DFT results

Within r2SCAN+D4, ordered In₀.₅Al₀.₅P₀.₅As₀.₅ (#156) (+4.5% shear strain between [1-100] and [0001]) is found to have an average electronic part of the relative permittivity of 8.933 and a zero-frequency electronic refractive index (directional average) of 2.989.
NaBeSb (sodium beryllium antimonide) (#129) was studied in PET-OMat-S+D3(BJ) (machine-learned potential), where its heat of formation equals -0.14 eV per atom.
Within PBEsol, NbPtSi (Pnma) (on the lattice of HfPtSi) is found to have an electronic density of states near the Fermi level (within about 0.4 eV) of 0.599 states/eV per atom.
Within PBEsol+DMFT, niobium digermanide (#139) (on the lattice of WGe2) is found to have a largest persistent d-electron local moment in the paramagnet of 0.067 μB, a largest instantaneous d-shell moment m_inst of 1.723 μB and a quasiparticle mass enhancement of 1.065.
CaGeP₂ (#122) was studied in PET-OMAD-S (machine-learned potential) (remark: without LO-TO splitting), where its highest-frequency Γ mode without LO–TO splitting equals 398 cm-1.
Within PBEsol+D3(BJ), CsRb2BiF6 (R3) is found to have an atomic volume of 21.7 Å³ per atom.
body-centered cubic potassium (+1% biaxial strain in the (001) plane) was studied in HSE06, where its calculated band-gap energy equals 0.00 eV. Measurements on unstrained K (bcc, Im-3m) find a band gap of 0 eV (a metal, no gap).
Ti₂Ru₃P₂ (titanium ruthenium phosphide) (#160) was studied in r2SCAN0+SOC, where its atomic volume equals 13.8 Å³ per atom.